Calculated properties

Formula	Symmetry	Case	Method	Remark	Result
tetragonal ThFe2Ge2	I4/mmm	-	DFT-HSE06	doubtful: it includes the strain energy of another functional's geometry	heat of formation -0.04 eV per atom
triclinic CuS2C2O6F6	P-1	ultrathin sheet, 2 layers	HSE06+D3(BJ)	-	CBM depth below vacuum 4.65 eV
cubic neptunium mononitride (NpN)	Fm-3m	(001) surface, 4.8 Å film	DFT-HSE06	doubtful: the cells may be in different spin or electronic states, so their differences needn't come from the stated change	net magnetic moment μ 1.97 μB per atom
monoclinic La4Co2Si3Ge	Cm	-	DFT-PBEsol	-	average volume per atom 21.6 Å^3/atom
monoclinic AgMnO2	C2/m	(100) surface, 10.7 Å film	DFT-PBEsol	not the ground state	maximum spin magnetic moment on a single atom 3.330 μB
Hf3Zr2V3N8	R3m	O substituting for N (site 5 of 8), 12.5% O	DFT-PBEsol	-	density of states within about 0.4 eV of the Fermi energy 0.493 states/eV per atom; spin polarization P close to the Fermi level 0.59 %
hexagonal CoCuSn2	P-6m2	neutral missing Sn atom (next to 6 Co), 32-atom cell, from the pure elements	MACE-MPA-0 (machine-learned potential)	-	formation energy 3.06 eV
hexagonal Y2MnGa3	P6_3/mmc	(10-10) surface, 9.5 Å film	DFT-r2SCAN	-	specific surface energy 1.13 J/m2